First-principles data

ReB2-type ruthenium diboride(112̄0) surface in P6₃/mmc, 8.7 Å thin film by DFT (PBEsol) → density of states within about 0.2 eV of the Fermi level 0.304 states/eV per atom
tetragonal MgY₂Ga₂ intermetallic in P4/mbm, (100)-oriented surface, 11.0 Å thin film by DFT (PBEsol) → density of states within about 0.2 eV of the Fermi level 0.843 states/eV per atom
cubic Pd₂AuZn intermetallic in Fm3̄m, (110)-oriented surface, 4.4 Å thin film by WC → density of states within about 0.2 eV of the Fermi level 0.319 states/eV per atom
monoclinic FeNi₄ intermetallic in C2/m, (100)-oriented surface, 3.6 Å thin film by DFT (PBEsol) → density of states within about 0.2 eV of the Fermi level 1.600 states/eV per atom, spin polarisation near the Fermi level -75.48 %, largest spin moment on one atom 2.823 μB
tetragonal SrCa₄Mg intermetallic in P4/mmm, (110)-oriented surface, 8.5 Å thin film by HSE12s → density of states within about 0.2 eV of the Fermi level 0.959 states/eV per atom
tetragonal SrZrPt₂ intermetallic in P4/mmm, (110)-oriented surface, 12.0 Å thin film by HSE06 hybrid DFT → density of states within about 0.2 eV of the Fermi level 0.508 states/eV per atom
orthorhombic scandium silicide (Sc₂Si₃) in Fdd2 by N12-SX → density of states within about 0.2 eV of the Fermi level 0.218 states/eV per atom
monoclinic cobalt chromium phosphide (CoCrP₂) in P2₁/m by r2SCAN meta-GGA → density of states within about 0.2 eV of the Fermi level 0.572 states/eV per atom